Computed values

Compound & Space group & Functional & Near-Fermi-level density of states (DOS, window half-width ≈ 0.2 eV) [states/eV per atom] & Fermi velocity averaged over the Fermi surface [10⁵ m/s] \\
\hline
MgCuZn & I4mm & DFT-LDA & 0.245 & 11.24 \\